orthorhombic PbHfO$_{3}$ in #62
functional: SevenNet-0 (machine-learned potential)
energy relative to the Pm-3m structure: -29.80 meV/atom